Computed values

crystal; symmetry; system; method; remark; EA [eV]
FeGeOSe; Pca21; sheet, 1 layer; r2SCAN+rVV10; not the ground state; 4.2
orthorhombic CuLaO3; Pbcm; (010) slab, 12.6 Å thick; r2SCAN+D3(BJ); -; 4.0